formula; case; theory; remark; harmonic normal-mode frequency [cm⁻¹]
a-SiO2 with 4.1 surface OH sites per nm²; "gain peak (mostly the O-H stretch of OH bonded to Si; the higher in wavenumber of 2 such) in the infrared difference spectrum (after less before, reacting groups only, field normal to the surface, 20 cm-1 line width) of the step O-H* + O-Ru(C5H5)* → (O)2Ru* + CpH (earlier: RuCp2 binds at O-H and loses Cp as CpH), 1.5 nm² supercell"; r2SCAN+rVV10; "such values missed their lab check in r2SCAN+rVV10; one small patch, and a learned potential made the glass; the product may have lower forms"; 3863